First-principles data

Crystal & Space group & System & Theory & Remark & Result \\
\hline
AgAl$_{7}$ & P4/mmm, No. 123 & - & PET-OMat-S (machine-learned potential) & without LO-TO splitting & highest zone-center phonon 300 cm-1 \\
Ca$_{4}$ZnHg$_{3}$As$_{4}$ & P1, No. 1 & - & HISS & - & volume 25 Å³/atom \\
Ga$_{2}$AlN$_{3}$ & I$\bar{4}$m2, No. 119 & - & PBEsol on HSE06 bands + spin-orbit coupling & - & electron mobility at 300 K (mean over directions) 1344 cm²/(V s); electron mobility at 300 K (in the basal plane) 1342 cm²/(V s); electron mobility at 300 K (along c) 1347 cm²/(V s); electron mobility at 300 K (in the strained plane, on average) 1345 cm²/(V s); electron mobility at 300 K (normal to the strained plane) 1342 cm²/(V s); hole mobility at 300 K (mean over directions) 78.72 cm²/(V s) \\
BaWAs3 & C2/m & at 4.5 GPa & DFT-r2SCAN & without LO-TO splitting & highest zone-center phonon 306 cm-1 \\
NiAs-type SnCu & P6$_{3}$/mmc, No. 194 & - & vdW-DF-cx & - & density of states within about 0.2 eV of the Fermi level 0.332 states/eV per atom; mean Fermi velocity 11.59 10⁵ m/s \\
TlHPbF6 & P1 & - & DFT-HSE06 & - & calculated band gap 2.2 eV \\
LaPdAu2 & R3m & - & SevenNet-l3i5 (machine-learned potential) & without LO-TO splitting & highest zone-center phonon 133 cm-1 \\
Rb$_{2}$LiSb & F$\bar{4}$3m, No. 216 & - & GW (G0W0@HSE06) & - & calculated smallest direct gap 1.900 eV \\